First-principles data

compound	system	theory	remark	result
the aqueous cleavage of the Si-O bond of Si(OH)3-OB(OH)3⁻ (a cluster model of borosilicate glass) by HF with H3PO4	3 further explicit waters, etchant at 1 mol/L, its parts already together, associative path	ωB97M-V/C-PCM//B3LYP-D4	this method missed its lab check; the change with temperature is unreliable	base-10 logarithm of the per-bond Eyring rate in s⁻¹ at 80 °C and a pre-associated etchant concentration of 1 mol L⁻¹ 4.1; base-10 logarithm of the per-bond Eyring rate in s⁻¹ at 160 °C and a pre-associated etchant concentration of 1 mol L⁻¹ 5.6
Al$_{0.5}$Ga$_{0.5}$N (0001) surface, H-covered	reaction H* + H* → H2(g) (recombinative desorption) at two neighbouring top atoms (Ga-H and Ga-H), H on three top atoms in four, 1.02 nm² cell	rev-vdW-DF2//r²SCAN+rVV10	r2SCAN+rVV10 missed its lab check on barriers; one random arrangement of the alloy	activation energy 2.42 eV; reverse barrier from the adsorbed products 0.47 eV